Simulation summary

neighborite (NaMgF3) | hybrid DFT (HSE06) | calculated band gap: 9.51 eV